DFT (PBEsol) run on Co substituting for Al at the Σ5 (310)[001] symmetric tilt grain boundary in L12 Al3Sc, segregant areal density 0.95 nm^-2 (remark: not checked against measurements) finished: segregation energy at the most favorable site relative to the corresponding bulk Al3Sc site, negative if segregating = -1.43 eV